When C-doped InAs (F-43m, 2.8×10²⁰ cm⁻³, 1.56% of In sites substituted) (ordered doping with neutral centers, lattice parameters constrained to undoped r2SCAN+rVV10 values, excluding spin-orbit coupling) is calculated with TASK on r2SCAN geometries (remark: not checked against measurements), the computed energy gap of the pure host crystal is 0.674 eV.